{"formula": "C18H10Cd2N4O12", "sg": "C2/m, monoclinic", "xc": "r2SCAN+rVV10", "remark": "elastically unstable", "elastic constant C11 [GPa]": 38.6, "elastic constant C12 [GPa]": 7.7, "elastic constant C13 [GPa]": 13.6, "elastic constant C22 [GPa]": 99.8, "elastic constant C23 [GPa]": 43.8, "elastic constant C33 [GPa]": 85.4}
{"formula": "AgNbO7Se2", "sg": "Cmcm, orthorhombic", "xc": "r2SCAN+rVV10", "elastic constant C44 [GPa]": 58.3, "elastic constant C55 [GPa]": 44.5, "elastic constant C66 [GPa]": 34.5}
{"formula": "C18H20N2O14S2", "sg": "P-1, triclinic", "xc": "r2SCAN+rVV10", "elastic constant C24 [GPa]": 3.5, "elastic constant C25 [GPa]": 1.8, "elastic constant C26 [GPa]": 0.0, "elastic constant C34 [GPa]": -1.6, "elastic constant C35 [GPa]": 3.2, "elastic constant C36 [GPa]": -0.5}
{"formula": "In3Pt12Mo", "sg": "P4/mmm, tetragonal", "xc": "r²SCAN", "elastic constant C11 [GPa]": 313, "elastic constant C12 [GPa]": 191, "elastic constant C13 [GPa]": 190, "elastic constant C33 [GPa]": 303, "elastic constant C44 [GPa]": 91.3, "elastic constant C66 [GPa]": 96.1}
{"formula": "lithium cuprate (Li2CuO2)", "sg": "C2/m, monoclinic", "xc": "r²SCAN", "elastic constant C11 [GPa]": 124, "elastic constant C12 [GPa]": 41.1, "elastic constant C13 [GPa]": 63.3, "elastic constant C22 [GPa]": 295, "elastic constant C23 [GPa]": 71.4, "elastic constant C33 [GPa]": 215}
{"formula": "Rb2OHBr", "sg": "P2_1/m, monoclinic", "xc": "r2SCAN+rVV10", "elastic constant C11 [GPa]": 29.1, "elastic constant C12 [GPa]": 8.3, "elastic constant C13 [GPa]": 10.0, "elastic constant C22 [GPa]": 34.6, "elastic constant C23 [GPa]": 18.3, "elastic constant C33 [GPa]": 31.9}
{"formula": "In2BiSbTe4", "sg": "P2/m, monoclinic", "xc": "r2SCAN+rVV10", "elastic constant C46 [GPa]": 21.7}
{"formula": "NiCu2O4", "sg": "C2/c, monoclinic", "xc": "r2SCAN+U", "elastic constant C44 [GPa]": 61.7, "elastic constant C55 [GPa]": 88.1, "elastic constant C66 [GPa]": 53.1, "elastic constant C15 [GPa]": 29.5, "elastic constant C25 [GPa]": 4.9, "elastic constant C35 [GPa]": -6.1}
{"formula": "ZnBa2F6", "sg": "I4/mmm, tetragonal", "xc": "r²SCAN", "elastic constant C11 [GPa]": 128, "elastic constant C12 [GPa]": 33.7, "elastic constant C13 [GPa]": 52.1, "elastic constant C33 [GPa]": 81.4, "elastic constant C44 [GPa]": 33.9, "elastic constant C66 [GPa]": 25.5}
{"formula": "NiFeGaO4", "sg": "P4122", "xc": "r2SCAN+U", "elastic constant C11 [GPa]": 327, "elastic constant C12 [GPa]": 127, "elastic constant C13 [GPa]": 161, "elastic constant C33 [GPa]": 294, "elastic constant C44 [GPa]": 101, "elastic constant C66 [GPa]": 66.7}
{"formula": "RuMnNb2", "sg": "P4/mmm, tetragonal", "xc": "r²SCAN", "elastic constant C11 [GPa]": 390, "elastic constant C12 [GPa]": 164, "elastic constant C13 [GPa]": 174, "elastic constant C33 [GPa]": 385, "elastic constant C44 [GPa]": 73.5, "elastic constant C66 [GPa]": 77.4}
{"formula": "AlLa4", "sg": "C2/m, monoclinic", "xc": "r²SCAN", "elastic constant C11 [GPa]": 72.0, "elastic constant C12 [GPa]": 8.3, "elastic constant C13 [GPa]": 13.3, "elastic constant C22 [GPa]": 45.1, "elastic constant C23 [GPa]": 26.7, "elastic constant C33 [GPa]": 40.5}
{"formula": "Zn5Cu4Ti", "sg": "P4/mmm, tetragonal", "xc": "r²SCAN", "elastic constant C11 [GPa]": 167, "elastic constant C12 [GPa]": 101, "elastic constant C13 [GPa]": 121, "elastic constant C33 [GPa]": 150, "elastic constant C44 [GPa]": 104, "elastic constant C66 [GPa]": 78.2}
{"formula": "SnGaCo4Mn2", "sg": "R-3m, rhombohedral", "xc": "r²SCAN", "elastic constant C11 [GPa]": 330, "elastic constant C12 [GPa]": 109, "elastic constant C13 [GPa]": 86.1, "elastic constant C33 [GPa]": 354, "elastic constant C44 [GPa]": 82.2, "elastic constant C14 [GPa]": -38.5}
{"formula": "IrTi6N", "sg": "P-1, triclinic", "xc": "r²SCAN", "elastic constant C11 [GPa]": 297, "elastic constant C12 [GPa]": 90.3, "elastic constant C13 [GPa]": 90.5, "elastic constant C22 [GPa]": 290, "elastic constant C23 [GPa]": 99.3, "elastic constant C33 [GPa]": 286}
{"formula": "Au3PdCa4", "sg": "Pmm2, orthorhombic", "xc": "r²SCAN", "elastic constant C11 [GPa]": 65.9, "elastic constant C12 [GPa]": 44.1, "elastic constant C13 [GPa]": 33.2, "elastic constant C22 [GPa]": 82.0, "elastic constant C23 [GPa]": 46.3, "elastic constant C33 [GPa]": 94.1}
{"formula": "In3SbTe6", "sg": "P2_1/m, monoclinic", "xc": "r2SCAN+rVV10", "elastic constant C44 [GPa]": 18.1, "elastic constant C55 [GPa]": 8.4, "elastic constant C66 [GPa]": 5.5, "elastic constant C15 [GPa]": -6.8, "elastic constant C25 [GPa]": 1.0, "elastic constant C35 [GPa]": 0.0}
{"formula": "La4GeTe2Se", "sg": "P2/m, monoclinic", "xc": "r2SCAN+rVV10", "elastic constant C44 [GPa]": 53.1, "elastic constant C55 [GPa]": 52.3, "elastic constant C66 [GPa]": 37.1, "elastic constant C15 [GPa]": -22.8, "elastic constant C25 [GPa]": 22.8, "elastic constant C35 [GPa]": 0.3}
{"formula": "Ir3MnY2", "sg": "P6_3/mmc, hexagonal", "xc": "r²SCAN", "elastic constant C11 [GPa]": 287, "elastic constant C12 [GPa]": 114, "elastic constant C13 [GPa]": 107, "elastic constant C33 [GPa]": 283, "elastic constant C44 [GPa]": 37.5}
{"formula": "Mn3(PO4)2", "sg": "P21/c", "xc": "r2SCAN+U", "elastic constant C46 [GPa]": -9.1}
{"formula": "Ba4Te3F2", "sg": "C2/m", "xc": "r2SCAN+rVV10", "elastic constant C44 [GPa]": 13.0, "elastic constant C55 [GPa]": 20.5, "elastic constant C66 [GPa]": 22.3, "elastic constant C15 [GPa]": 4.0, "elastic constant C25 [GPa]": 4.2, "elastic constant C35 [GPa]": 0.6}
{"formula": "MoNa3O4F", "sg": "Pnma, orthorhombic", "xc": "r²SCAN", "elastic constant C44 [GPa]": 27.5, "elastic constant C55 [GPa]": 22.4, "elastic constant C66 [GPa]": 17.7}
{"formula": "Al3Ag2IrZr2Hf", "sg": "Amm2, orthorhombic", "xc": "r²SCAN", "elastic constant C44 [GPa]": 55.3, "elastic constant C55 [GPa]": 88.1, "elastic constant C66 [GPa]": 89.9}
{"formula": "K2Li(NH2)3", "sg": "P42/m", "xc": "r²SCAN", "elastic constant C16 [GPa]": -1.3}
{"formula": "Ba6Se5", "sg": "C2/m, monoclinic", "xc": "r2SCAN+rVV10", "elastic constant C11 [GPa]": 56.0, "elastic constant C12 [GPa]": 16.7, "elastic constant C13 [GPa]": 23.2, "elastic constant C22 [GPa]": 55.9, "elastic constant C23 [GPa]": 23.4, "elastic constant C33 [GPa]": 50.0}
{"formula": "NaZn(CO3)(OH)", "sg": "Pc, monoclinic", "xc": "r²SCAN", "elastic constant C11 [GPa]": 96.9, "elastic constant C12 [GPa]": 40.1, "elastic constant C13 [GPa]": 32.0, "elastic constant C22 [GPa]": 86.1, "elastic constant C23 [GPa]": 45.4, "elastic constant C33 [GPa]": 103}
{"formula": "Ti5S4", "sg": "I4/m, tetragonal", "xc": "r²SCAN", "elastic constant C11 [GPa]": 135, "elastic constant C12 [GPa]": 112, "elastic constant C13 [GPa]": 56.4, "elastic constant C33 [GPa]": 199, "elastic constant C44 [GPa]": 68.9, "elastic constant C66 [GPa]": 41.8}
{"formula": "Ba2Ca3Rh2", "sg": "C2/m", "xc": "r²SCAN", "elastic constant C44 [GPa]": 15.3, "elastic constant C55 [GPa]": 10.7, "elastic constant C66 [GPa]": 13.2, "elastic constant C15 [GPa]": 2.0, "elastic constant C25 [GPa]": -0.8, "elastic constant C35 [GPa]": 5.4}
{"formula": "Sr2Au2Ga", "sg": "C2/c", "xc": "r²SCAN", "elastic constant C44 [GPa]": 18.7, "elastic constant C55 [GPa]": 20.9, "elastic constant C66 [GPa]": 15.9, "elastic constant C15 [GPa]": -5.0, "elastic constant C25 [GPa]": 0.2, "elastic constant C35 [GPa]": -2.4}
{"formula": "La3Fe2Al3", "sg": "C2/m", "xc": "r²SCAN", "elastic constant C44 [GPa]": 38.7, "elastic constant C55 [GPa]": 7.6, "elastic constant C66 [GPa]": 55.5, "elastic constant C15 [GPa]": 6.3, "elastic constant C25 [GPa]": -0.2, "elastic constant C35 [GPa]": -3.2}
{"formula": "Ga5AuCa2", "sg": "Cmcm, orthorhombic", "xc": "r²SCAN", "elastic constant C11 [GPa]": 103, "elastic constant C12 [GPa]": 33.5, "elastic constant C13 [GPa]": 43.9, "elastic constant C22 [GPa]": 103, "elastic constant C23 [GPa]": 41.7, "elastic constant C33 [GPa]": 125}
{"formula": "iron silicon sulfide (Fe2SiS4)", "sg": "Pnma, orthorhombic", "xc": "r²SCAN", "elastic constant C44 [GPa]": 29.1, "elastic constant C55 [GPa]": 30.9, "elastic constant C66 [GPa]": 29.3}